Calculations on Bi substituting for Sn in K2CdSn in Cmcm (1 in 8) with DFT (LDA) (remark: doubtful) yield a total magnetic moment per cell of 0.000 μB and a largest local magnetic moment (spin contribution) of 0.000 μB.